Within r²SCAN+rVV10, one N2 molecule in amorphous TiO2 (at one cell's bottleneck, in a ring of 7 Ti and 7 O atoms, centred 1.51 Å from the nearest atom of the undisturbed glass, closest contact N to Ti 2.21 Å, at the transition state) (remark: a learned potential made the glass; bonds of the glass change; a lower path may be missing) is found to have a highest harmonic frequency from the guest-only partial Hessian of 2410 cm-1, a 2nd highest guest harmonic frequency in the frozen-host approximation of 390 cm-1, a 3rd highest harmonic normal-mode frequency of the gas species with the glass network fixed of 350 cm-1, a 4th highest harmonic vibrational wavenumber of the guest in the rigid glass of 320 cm-1 and a 5th highest harmonic vibrational wavenumber of the guest in the rigid glass of 260 cm-1. Within r²SCAN+rVV10, one N2 molecule in CaMgSi₂O₆ with an amorphous structure (at one cell's bottleneck, in a ring of 1 Ca, 1 Mg, 4 Si and 6 O atoms, centred 1.71 Å from the nearest atom of the undisturbed glass, closest contact N to Ca 2.47 Å, at the transition state) (remark: a learned potential made the glass; bonds of the glass change) is found to have a highest harmonic frequency from the guest-only partial Hessian of 2450 cm-1, a 2nd highest guest harmonic frequency in the frozen-host approximation of 340 cm-1, a 3rd highest harmonic normal-mode frequency of the gas species with the glass network fixed of 290 cm-1, a 4th highest harmonic vibrational wavenumber of the guest in the rigid glass of 220 cm-1 and a 5th highest harmonic vibrational wavenumber of the guest in the rigid glass of 150 cm-1. Within r²SCAN+rVV10, one Ar atom in TiSi₂O₆ with an amorphous structure (energetically preferred site in one glass model, centered 3.08 Å from the nearest atom of the unperturbed network, closest approach Ar–O at 3.13 Å, guest at rest) (remark: a learned potential made the glass) is found to have a highest harmonic frequency from the guest-only partial Hessian of 90 cm-1, a 2nd highest guest harmonic frequency in the frozen-host approximation of 50 cm-1 and a 3rd highest harmonic normal-mode frequency of the gas species with the glass network fixed of 30 cm-1. One CO2 molecule in As₂Se₃ with an amorphous structure (energetically preferred site in one glass model, centered 3.07 Å from the nearest atom of the unperturbed network, closest approach O–Se at 3.29 Å, guest at rest) was studied in r²SCAN+rVV10 (remark: a learned potential made the glass), where its 7th highest harmonic vibrational wavenumber of the guest in the rigid glass equals 70 cm-1, its 8th highest harmonic vibrational wavenumber of the guest in the rigid glass equals 60 cm-1 and its 9th highest harmonic vibrational wavenumber of the guest in the rigid glass equals 40 cm-1. Within r²SCAN+rVV10, one CH4 molecule in GeS₂ with an amorphous structure (transition state with closest guest–host pair H···S at 2.63 Å, in one cell's bottleneck centred 2.3 Å from the nearest atom of the glass without the guest) (remark: a learned potential made the glass; the top is approximate, as no saddle converged) is found to have a 7th highest harmonic vibrational wavenumber of the guest in the rigid glass of 1320 cm-1, a 8th highest harmonic vibrational wavenumber of the guest in the rigid glass of 1310 cm-1, a 9th highest harmonic vibrational wavenumber of the guest in the rigid glass of 1290 cm-1, a 10th highest harmonic vibrational wavenumber of the guest in the rigid glass of 460 cm-1, a 11th highest harmonic vibrational wavenumber of the guest in the rigid glass of 280 cm-1 and a 12th highest harmonic vibrational wavenumber of the guest in the rigid glass of 220 cm-1. One NO molecule in p-OSG (SiCOH) with 2 CH3 per 3 Si (cell composition Si₂₇C₁₈O₄₅H₅₄) (energetically preferred site in one glass model, centered 2.43 Å from the nearest atom of the unperturbed network, closest approach O–H at 2.72 Å, guest at rest) was studied in r²SCAN+rVV10 (remark: the glass is a bond-switching model; the search can miss sites where the gas takes an electron or reacts), where its highest harmonic frequency from the guest-only partial Hessian equals 1990 cm-1, its 2nd highest guest harmonic frequency in the frozen-host approximation equals 120 cm-1, its 3rd highest harmonic normal-mode frequency of the gas species with the glass network fixed equals 100 cm-1, its 4th highest harmonic vibrational wavenumber of the guest in the rigid glass equals 80 cm-1 and its 5th highest harmonic vibrational wavenumber of the guest in the rigid glass equals 60 cm-1. One Kr atom in Nb₂O₅ with an amorphous structure (at one cell's bottleneck, in a ring of 6 Nb and 6 O atoms, centred 1.84 Å from the nearest atom of the undisturbed glass, closest contact Kr to O 2.70 Å, at the transition state) was studied in r²SCAN+rVV10 (remark: a learned potential made the glass), where its highest harmonic frequency from the guest-only partial Hessian equals 190 cm-1 and its 2nd highest guest harmonic frequency in the frozen-host approximation equals 150 cm-1. One H2 molecule in amorphous Na2Si2O5 (at one cell's lowest site, centred 2.57 Å from the nearest atom of the undisturbed glass, closest contact H to Na 2.51 Å, at rest) was studied in r²SCAN+rVV10 (remark: a learned potential made the glass), where its highest harmonic frequency from the guest-only partial Hessian equals 4280 cm-1, its 2nd highest guest harmonic frequency in the frozen-host approximation equals 550 cm-1, its 3rd highest harmonic normal-mode frequency of the gas species with the glass network fixed equals 390 cm-1, its 4th highest harmonic vibrational wavenumber of the guest in the rigid glass equals 230 cm-1, its 5th highest harmonic vibrational wavenumber of the guest in the rigid glass equals 170 cm-1 and its 6th highest harmonic vibrational wavenumber of the guest in the rigid glass equals 130 cm-1. Within r²SCAN+rVV10, one Ar atom in GeSe with an amorphous structure (energetically preferred site in one glass model, centered 2.74 Å from the nearest atom of the unperturbed network, closest approach Ar–Se at 3.34 Å, guest at rest) (remark: a learned potential made the glass) is found to have a highest harmonic frequency from the guest-only partial Hessian of 130 cm-1, a 2nd highest guest harmonic frequency in the frozen-host approximation of 100 cm-1 and a 3rd highest harmonic normal-mode frequency of the gas species with the glass network fixed of 90 cm-1. One Xe atom in GeSe₂ with an amorphous structure (energetically preferred site in one glass model, centered 3.31 Å from the nearest atom of the unperturbed network, closest approach Xe–Se at 3.61 Å, guest at rest) was studied in r²SCAN+rVV10 (remark: a learned potential made the glass), where its highest harmonic frequency from the guest-only partial Hessian equals 70 cm-1, its 2nd highest guest harmonic frequency in the frozen-host approximation equals 60 cm-1 and its 3rd highest harmonic normal-mode frequency of the gas species with the glass network fixed equals 50 cm-1. One NH3 molecule in GeO₂ with an amorphous structure (energetically preferred site in one glass model, centered 2.54 Å from the nearest atom of the unperturbed network, closest approach H–O at 1.79 Å, guest at rest) was studied in r²SCAN+rVV10 (remark: a learned potential made the glass), where its 7th highest harmonic vibrational wavenumber of the guest in the rigid glass equals 790 cm-1, its 8th highest harmonic vibrational wavenumber of the guest in the rigid glass equals 740 cm-1, its 9th highest harmonic vibrational wavenumber of the guest in the rigid glass equals 430 cm-1, its 10th highest harmonic vibrational wavenumber of the guest in the rigid glass equals 270 cm-1, its 11th highest harmonic vibrational wavenumber of the guest in the rigid glass equals 240 cm-1 and its 12th highest harmonic vibrational wavenumber of the guest in the rigid glass equals 170 cm-1. Within r²SCAN+rVV10, one H2 molecule in La₂Si₂O₇ with an amorphous structure (energetically preferred site in one glass model, centered 2.7 Å from the nearest atom of the unperturbed network, closest approach H–O at 2.48 Å, guest at rest) (remark: a learned potential made the glass) is found to have a highest harmonic frequency from the guest-only partial Hessian of 4300 cm-1, a 2nd highest guest harmonic frequency in the frozen-host approximation of 470 cm-1, a 3rd highest harmonic normal-mode frequency of the gas species with the glass network fixed of 420 cm-1, a 4th highest harmonic vibrational wavenumber of the guest in the rigid glass of 340 cm-1, a 5th highest harmonic vibrational wavenumber of the guest in the rigid glass of 250 cm-1 and a 6th highest harmonic vibrational wavenumber of the guest in the rigid glass of 170 cm-1. One triplet O2 molecule in amorphous Hf2Si2O5N2 (at one cell's lowest site, centred 2.63 Å from the nearest atom of the undisturbed glass, closest contact O to O 2.66 Å, at rest) was studied in r²SCAN+rVV10 (remark: a learned potential made the glass; the search can miss sites where the gas takes an electron or reacts), where its highest harmonic frequency from the guest-only partial Hessian equals 1620 cm-1, its 2nd highest guest harmonic frequency in the frozen-host approximation equals 200 cm-1, its 3rd highest harmonic normal-mode frequency of the gas species with the glass network fixed equals 150 cm-1, its 4th highest harmonic vibrational wavenumber of the guest in the rigid glass equals 110 cm-1, its 5th highest harmonic vibrational wavenumber of the guest in the rigid glass equals 90 cm-1 and its 6th highest harmonic vibrational wavenumber of the guest in the rigid glass equals 50 cm-1. One H2O molecule in amorphous MgAl2O4 (at one cell's lowest site, centred 1.85 Å from the nearest atom of the undisturbed glass, closest contact H to O 1.48 Å, at rest) was studied in r²SCAN+rVV10 (remark: a learned potential made the glass; bonds of the glass change; for the intact gas, which may also react with the glass), where its highest harmonic frequency from the guest-only partial Hessian equals 3440 cm-1, its 2nd highest guest harmonic frequency in the frozen-host approximation equals 2560 cm-1, its 3rd highest harmonic normal-mode frequency of the gas species with the glass network fixed equals 1610 cm-1, its 4th highest harmonic vibrational wavenumber of the guest in the rigid glass equals 1070 cm-1, its 5th highest harmonic vibrational wavenumber of the guest in the rigid glass equals 890 cm-1 and its 6th highest harmonic vibrational wavenumber of the guest in the rigid glass equals 850 cm-1. Within r²SCAN+rVV10, one H2 molecule in Y₂Si₂O₇ with an amorphous structure (at one cell's bottleneck, in a ring of 3 Y, 2 Si and 5 O atoms, centred 1.8 Å from the nearest atom of the undisturbed glass, closest contact H to O 1.93 Å, at the transition state) (remark: a learned potential made the glass; bonds of the glass change) is found to have a highest harmonic frequency from the guest-only partial Hessian of 4330 cm-1, a 2nd highest guest harmonic frequency in the frozen-host approximation of 1030 cm-1, a 3rd highest harmonic normal-mode frequency of the gas species with the glass network fixed of 950 cm-1, a 4th highest harmonic vibrational wavenumber of the guest in the rigid glass of 670 cm-1 and a 5th highest harmonic vibrational wavenumber of the guest in the rigid glass of 390 cm-1. One Kr atom in amorphous LaAlO3 (at one cell's lowest site, centred 2.11 Å from the nearest atom of the undisturbed glass, closest contact Kr to O 2.89 Å, at rest) was studied in r²SCAN+rVV10 (remark: a learned potential made the glass; bonds of the glass change; counted from a lower form of the glass), where its highest harmonic frequency from the guest-only partial Hessian equals 140 cm-1, its 2nd highest guest harmonic frequency in the frozen-host approximation equals 120 cm-1 and its 3rd highest harmonic normal-mode frequency of the gas species with the glass network fixed equals 90 cm-1.